Simulation summary

Compound, Symmetry, System, Method, Theoretical bandgap energy [eV]
Y2ZrZn3, No. 164, "(10-10) face, t_film = 4.2 Å", HISS, 0.00
Ca4Ag2ZnGa, No. 166, "(11-20) face, t_film = 10.3 Å", GAM, 0.00